DFT-LDA run on LiMg3Rh4Zn4 [Cm, no. 8] (remark: doubtful: it includes the strain energy of another functional's geometry) finished: mixing energy relative to MgRhZn and LiRhZn in the Amm2 structure = 13.25 meV/atom
r2SCAN meta-GGA run on Ba2InTe4 [P2_1/m, no. 11], La on the Ba site (La_Ba) (11-fold site), 1 in 8 (remark: doubtful) finished: energy of substitution = 0.30 eV
r2SCAN meta-GGA run on Ti4CuSi4 [C2/m, no. 12], neutral Si vacancy (V_Si) (9-fold site), 27-atom cell finished: D(E) averaged from about 0.4 eV below to about 0.4 eV above E_F = 0.603 states/eV per atom
HSE06 hybrid DFT run on BaAg2GeSe4 [I222, no. 23], As on the Se site (As_Se), 1 in 16 finished: calculated width of the largest electronic gap close to E_F = 0.793 eV, calculated HOMO-LUMO gap = 0.000 eV [lab value: undoped BaAg2GeSe4 (orthorhombic, I222): band gap 1.57 eV]
HSE06 hybrid DFT run on FeIn2Se4 [I-4], Bi substituting for Fe, 1 in 5 (remark: doubtful: it includes the strain energy of another functional's geometry) finished: energy of substitution = 2.56 eV
HISS run on CaRu2O6 [P-31m, no. 162], neutral Ca antisite on the Ru site (Ca_Ru), 27-atom cell (remark: doubtful: the cells may be in different spin or electronic states, so their differences needn't come from the stated change) finished: calculated width of the largest electronic gap close to E_F = 1.751 eV, calculated HOMO-LUMO gap = 1.751 eV
HSE06+SOC run on 2H-YCuO2 [P6_3/mmc, no. 194] finished: calculated width of the largest electronic gap close to E_F = 3.955 eV, calculated HOMO-LUMO gap = 3.955 eV [lab value: YCuO2 (phase not stated): optical gap 3.5 eV]
DFT (PBEsol) run on ScHfZrTi5 [Amm2] finished: ΔE_f = 0.04 eV atom⁻¹
r2SCAN meta-GGA run on RbMgMnCl6 [C2, no. 5], (100) face, 13.0 Å film finished: CBM depth below vacuum = 6.37 eV
DD-PBE0 run on Ba3InSe4Cl [I4/mcm, no. 140] finished: calculated width of the largest electronic gap close to E_F = 3.575 eV, calculated HOMO-LUMO gap = 3.575 eV
BEEF-vdW run on BaAgSn [P4/nmm, no. 129] (remark: doubtful: it includes the strain energy of another functional's geometry) finished: ΔE_f = -0.44 eV atom⁻¹
HSE06 hybrid DFT run on Ni2InSn2, (100)-oriented film, about 9 Å thick ({100} on the underlying tetragonal axes), with Si for the outermost Sn finished: calculated band gap E_g = 0.00 eV